We ran PBEsol on r2SCAN geometries on an O vacancy (1.9 Å into the amorphous Ta2O5 from the electrode's outer plane; nearest its centre are O at 1.8 Å, Ti at 2.2 Å and Ta at 2.4 Å) in a stack of amorphous Ta$_{2}$O$_{5}$ layer between (001)-oriented TiN electrodes with an additional 5.2 oxygen atoms per square nanometre (remark: atoms' shifts narrowly missed their lab check; one small model of the interface; a lower structure may be missing) and found that its defect-induced initial-state O 1s core-level shift for one atom 1.8 Å from the defect center is 0.38 eV, its defect-induced initial-state Ti 2p core-level shift for one atom 2.2 Å from the defect center is 0.02 eV, its defect-induced initial-state Ta 4f core-level shift for one atom 2.4 Å from the defect center is -0.02 eV, its defect-induced initial-state N 1s core-level shift for one atom 2.4 Å from the defect center is 0.37 eV, its defect-induced initial-state N 1s core-level shift for one atom 2.9 Å from the defect center is 0.19 eV and its initial-state O 1s core-level shift (CLS) in binding energy due to the defect for a single atom at 3.0 Å from its centre (lower in value of 2 inequivalent sites there) is 0.02 eV.
We ran PBEsol on HSE06 geometries on an As dangling bond (backed by two Ga and one In) with added F (charge 0; 0.3 Å into the amorphous Al2O3 from the interface; nearest its centre are As at 1.8 Å, F at 1.8 Å and Ga at 2.3 Å) in a stack of Al$_{2}$O$_{3}$/In$_{0.5}$Ga$_{0.5}$As(110) stack (remark: atoms' shifts narrowly missed their lab check; one small model of the interface; the alloy is an ordered stand-in; the passivant doesn't stay bonded at the defect; the defect has rebonded away from its first site) and found that its defect-induced initial-state O 1s core-level shift for one atom 4.1 Å from the defect center is -0.17 eV, its defect-induced initial-state Al 2p core-level shift for one atom 4.2 Å from the defect center is -0.23 eV, its defect-induced initial-state O 1s core-level shift for one atom 4.5 Å from the defect center is -0.34 eV, its initial-state Al 2p core-level shift (CLS) in binding energy due to the defect for a single atom at 4.5 Å from its centre (lower in value of 2 inequivalent sites there) is -0.20 eV and its initial-state Al 2p BE shift due to the defect for the atom with the higher of 2 distinct values 4.5 Å from its center is -0.03 eV.
We ran PBEsol on HSE06 geometries on an O vacancy (charge +2; 4.1 Å into the amorphous ZrO2 from the interface; nearest its centre are O at 1.6 Å, O at 1.7 Å and Zr at 2.2 Å) in a stack of amorphous ZrO$_{2}$ on an amorphous Al$_{2}$O$_{3}$ substrate (remark: atoms' shifts narrowly missed their lab check; one small model of the interface; includes a wider rearrangement of the stack) and found that its defect-induced initial-state O 1s core-level shift for one atom 2.8 Å from the defect center is 0.19 eV, its defect-induced initial-state O 1s core-level shift for one atom 2.9 Å from the defect center is 0.15 eV, its defect-induced initial-state O 1s core-level shift for one atom 3.2 Å from the defect center is 0.16 eV, its initial-state O 1s core-level shift (CLS) in binding energy due to the defect for a single atom at 3.4 Å from its centre (lower in value of 2 inequivalent sites there) is 0.04 eV, its initial-state O 1s BE shift due to the defect for the atom with the higher of 2 distinct values 3.4 Å from its center is 0.26 eV and its initial-state Zr 3d core-level shift (CLS) in binding energy due to the defect for a single atom at 3.6 Å from its centre (lower in value of 2 inequivalent sites there) is 0.10 eV.
When an O dangling bond (backed by one Hf) (charge -1; 2.0 Å into the amorphous HfO2 from the interface; nearest its centre are O at 0.0 Å, Hf at 1.9 Å and Hf at 2.1 Å) in a stack of a-HfO$_{2}$/ML-WS$_{2}$ is calculated with PBEsol on HSE06+D3(BJ) geometries (remark: atoms' shifts narrowly missed their lab check; one small model of the interface), the defect-induced initial-state O 1s core-level shift for one atom 2.9 Å from the defect center is -0.19 eV, the defect-induced initial-state O 1s core-level shift for one atom 3.0 Å from the defect center is -0.14 eV, the initial-state O 1s core-level shift (CLS) in binding energy due to the defect for a single atom at 3.4 Å from its centre (lower in value of 2 inequivalent sites there) is -0.24 eV, the initial-state O 1s BE shift due to the defect for the atom with the higher of 2 distinct values 3.4 Å from its center is -0.16 eV, the defect-induced initial-state Hf 4f core-level shift for one atom 3.4 Å from the defect center is -0.33 eV and the initial-state Hf 4f core-level shift (CLS) in binding energy due to the defect for a single atom at 3.6 Å from its centre (lower in value of 2 inequivalent sites there) is -0.45 eV.
When an O vacancy (charge 0; 4.7 Å into the amorphous Si4O5N2 from the interface; nearest its centre are Si at 1.4 Å, Si at 1.4 Å and O at 2.4 Å) in a stack of Si$_{4}$O$_{5}$N$_{2}$/Si(001) stack is calculated with PBEsol on HSE06 geometries (remark: atoms' shifts narrowly missed their lab check; one small model of the interface), the defect-induced initial-state O 1s core-level shift for one atom 2.7 Å from the defect center is 0.00 eV, the defect-induced initial-state O 1s core-level shift for one atom 2.8 Å from the defect center is -0.11 eV, the defect-induced initial-state O 1s core-level shift for one atom 3.3 Å from the defect center is 0.02 eV, the defect-induced initial-state Si 2p core-level shift for one atom 3.3 Å from the defect center is 0.07 eV, the defect-induced initial-state O 1s core-level shift for one atom 3.7 Å from the defect center is 0.02 eV and the initial-state Si 2p core-level shift (CLS) in binding energy due to the defect for a single atom at 3.7 Å from its centre (lower in value of 2 inequivalent sites there) is 0.02 eV.
We ran PBEsol on HSE06 geometries on an O vacancy (charge 0; 0.2 Å into the amorphous InGa3Zn2O8 from the interface; nearest its centre are Ga at 1.4 Å, Zn at 1.9 Å and O at 2.0 Å) in a stack of amorphous Al2O3 on amorphous InGa3Zn2O8 (remark: atoms' shifts narrowly missed their lab check; one small model of the interface) and found that its change in O 1s binding energy on introducing the defect (initial-state model, single-atom value, highest among 3 kinds of site 2.7 Å from the defect centre) is 0.47 eV, its initial-state Al 2p core-level shift (CLS) in binding energy due to the defect for a single atom at 2.9 Å from its centre (lower in value of 2 inequivalent sites there) is -0.14 eV, its initial-state Al 2p BE shift due to the defect for the atom with the higher of 2 distinct values 2.9 Å from its center is 0.13 eV, its defect-induced initial-state O 1s core-level shift for one atom 2.9 Å from the defect center is 0.11 eV, its defect-induced initial-state O 1s core-level shift for one atom 3.0 Å from the defect center is 0.14 eV and its defect-induced initial-state O 1s core-level shift for one atom 3.2 Å from the defect center is -0.48 eV.
We ran PBEsol on HSE06 geometries on a Si dangling bond (backed by two Si and one O) with added F (charge 0; 0.1 Å into the amorphous SiO2 from the Si/SiO2 interface at the channel's upper face; nearest its centre are Si at 0.8 Å, F at 0.8 Å and O at 2.0 Å) in a stack of HfO$_{2}$/SiO$_{2}$/Si(001) stack with La doping in the dielectric (remark: atoms' shifts narrowly missed their lab check; one small model of the interface) and found that its defect-induced initial-state O 1s core-level shift for one atom 3.7 Å from the defect center is 0.00 eV, its defect-induced initial-state Si 2p core-level shift for one atom 3.8 Å from the defect center is 0.03 eV, its defect-induced initial-state O 1s core-level shift for one atom 3.8 Å from the defect center is 0.01 eV, its initial-state Si 2p core-level shift (CLS) in binding energy due to the defect for a single atom at 3.9 Å from its centre (lower in value of 2 inequivalent sites there) is -0.04 eV, its initial-state Si 2p BE shift due to the defect for the atom with the higher of 2 distinct values 3.9 Å from its center is 0.03 eV and its defect-induced initial-state Si 2p core-level shift for one atom 4.0 Å from the defect center is -0.02 eV.
When a Ga vacancy with added 3 H (charge 0; 3.0 Å into the amorphous InGaZnO4 from the interface; nearest its centre are H at 1.3 Å, O at 1.7 Å and Ga at 1.8 Å) in a stack of amorphous SiO2 on amorphous InGaZnO4 is calculated with PBEsol on HSE06 geometries (remark: atoms' shifts narrowly missed their lab check; one small model of the interface; includes a wider rearrangement of the stack; an unsure alignment; atoms move off their sites), the defect-induced initial-state O 1s core-level shift for one atom 4.6 Å from the defect center is -0.56 eV and the defect-induced initial-state Zn 2p core-level shift for one atom 5.8 Å from the defect center is -0.24 eV.
We ran PBEsol on HSE06 geometries on interstitial H (charge +1; 4.9 Å into the amorphous Al2O3 from the interface at the N face (000-1) of Al0.25Ga0.75N; nearest its centre are H at 0.0 Å, O at 1.0 Å and O at 1.6 Å) in a stack of Al2O3 on Al0.25Ga0.75N(0001) (remark: atoms' shifts narrowly missed their lab check; one small model of the interface; the glass has partly ordered) and found that its defect-induced initial-state O 1s core-level shift for one atom 3.0 Å from the defect center is 0.33 eV, its defect-induced initial-state Al 2p core-level shift for one atom 3.2 Å from the defect center is 0.32 eV, its initial-state O 1s core-level shift (CLS) in binding energy due to the defect for a single atom at 3.2 Å from its centre (lower in value of 2 inequivalent sites there) is 0.36 eV and its initial-state O 1s BE shift due to the defect for the atom with the higher of 2 distinct values 3.2 Å from its center is 0.46 eV.
When an O vacancy with 2 Al in place of 2 Hf beside it (charge 0; 1.3 Å into the monoclinic HfO2 from the interface; nearest its centre are O at 2.1 Å, Al at 2.2 Å and Al at 2.3 Å) in a stack of monoclinic HfO$_{2}$(001)/amorphous SiO$_{2}$ stack is calculated with PBEsol on HSE06 geometries (remark: atoms' shifts narrowly missed their lab check; one small model of the interface), the initial-state O 1s BE shift due to the defect for the atom with the higher of 2 distinct values 3.1 Å from its center is -0.07 eV, the defect-induced initial-state Hf 4f core-level shift for one atom 3.1 Å from the defect center is 0.00 eV, the defect-induced initial-state O 1s core-level shift for one atom 3.2 Å from the defect center is -0.75 eV, the defect-induced initial-state O 1s core-level shift for one atom 3.3 Å from the defect center is 0.03 eV, the initial-state O 1s core-level shift (CLS) in binding energy due to the defect for a single atom at 3.4 Å from its centre (lower in value of 2 inequivalent sites there) is -0.22 eV and the initial-state O 1s BE shift due to the defect for the atom with the higher of 2 distinct values 3.4 Å from its center is 0.04 eV.